DFT results

In the lab, KSb (LiAs type, P21/c) shows a density of 3.571 g/cm³ (single crystal, X-ray density, X-ray diffraction). In the lab, KSb (P21/c) shows a band gap of 0.9 eV. At the HSEsol level, KSb in P3₁21, No. 152 shows a calculated minimum direct band gap of 1.39 eV, a volumetric mass density of 3.40 g cm⁻³ and an energy above the lowest-energy combination of other phases of 73 meV/atom.